Calculated properties

Crystal; System; Theory; Remark; Result
clean W(110) surface; "reaction SiH2(NEt2)2 → SiH(NEt2)2* + H* (SiH2(NEt2)2 = bis(diethylamino)silane) at a full inhibitor layer of aniline (bound by aniline → C6H6N* + ½ H2; 2.7 per nm²), 1.48 nm² cell"; optB88-vdW//r2SCAN+rVV10; "not checked against measurements; the top may be a constrained point on the way into the layer"; "ΔE_TS (vs. separated reactants) -0.39 eV; increase in TS energy caused by the inhibitor, relative to the uninhibited surface, each at its best site 2.90 eV"
amorphous HfO2 surface with an OH density of 6.7 nm⁻²; "reaction [C6H6N]* + GaMe3 → Me* + [C6H6N]GaMe2 (GaMe3 = trimethylgallium) at a full inhibitor layer of aniline (bound by aniline + OH* → C6H6N* + H2O; 4.2 per nm²), 1.19 nm² cell"; HSE06-D3(BJ)//r2SCAN+rVV10; "not checked against measurements; from a constrained structure, not a true saddle; one patch of a glass that a learned potential made"; "ΔE_TS (vs. separated reactants) 1.18 eV; E_TS − E_IS, with the adsorbed state as initial state (IS) 1.76 eV"
clean Ru(0001) surface; "reaction [C6H4FN]H* + Ru(EtCp)2 → [C6H4FN]Ru(EtCp)* + EtCpH (Ru(EtCp)2 = bis(ethylcyclopentadienyl)ruthenium) at a full inhibitor layer of FC6H4NH2 (bound by FC6H4NH2 → C6H5NF* + ½ H2; 2.5 per nm²), less one molecule per cell,, 1.57 nm² cell"; optB88-vdW//r2SCAN+rVV10; not checked against measurements; "ΔE_TS (vs. separated reactants) 1.54 eV; E_TS − E_IS, with the adsorbed state as initial state (IS) 2.72 eV; adsorbed-product state energy with respect to the isolated reactants 0.89 eV; energy of the separated products relative to the separated reactants 0.59 eV"